First-principles data

RPBE//rev-vdW-DF2 gives *MoO2Cl2 + *Si → *MoO2Cl + *SiCl on Mo(111) (remark: this method puts whole depositions too far uphill) a reaction energy (each species adsorbed separately) of 0.33 eV.